Calculated properties

Formula  Symmetry  Case  Method  Wire-grid polarisation extinction ratio for 365 nm light [dB]  Wire-grid transmittance T at λ = 365 nm [%]
Co3RuBe16Al3Si  R3m  -  Meep, on r2SCAN with the gap of HSE06  60.5  58
W3RuP4  Pm  -  Meep, on r2SCAN  32.0  64
Mn2RhO6  P4_2/mnm  gap: own, wavelength: 365, period: 100, width: 30, height: 150  Meep, on r2SCAN+U  19.0  70
RuIr4Te6Se4  C2/m  -  Meep, on r2SCAN+rVV10 with the gap of HSE06  57.4  59